KNbTeO6 (P41), (210) surface / r2SCAN (remark: perhaps lowered by a distortion) / surface energy σ: 1.0 J/m2
thallium magnesium cadmium selenide (TlMg₅Cd₃Se₉) (P1, No. 1) / HSEsol / computed E_g (with SOC): 0.84 eV / crystal density: 4.64 g/cm3 / formation energy with respect to competing phases: 56 meV atom⁻¹
GeSi₈ (I4₁/amd, No. 141) / HSE06 / computed energy gap: 1.1 eV
Ti₃Ge₂N₆ (R-3m, No. 166) / r2SCAN / net spin moment: 0.0 μ_B/atom
Be4TiN4 (P2/c) / r2SCAN / computed energy gap: 1.6 eV
TaBO4 (I41/amd) / r2SCAN / formation energy from the elements: -2.9 eV atom⁻¹
RbTh2Sb3 (P-3m1) / r²SCAN+rVV10 / formation energy from the elements: -0.9 eV atom⁻¹
Zr-Ag-In compound Zr₅AgIn₂ (I4/mcm, No. 140) / r2SCAN / highest magnetic moment on any atom: 0.52 Bohr magnetons / saturation magnetisation μ_0M_s: 0.23 T / absolute spin polarisation at the Fermi level: 23 % / energy of the lowest non-ferromagnetic order relative to the ferromagnetic state: 5 meV per magnetic atom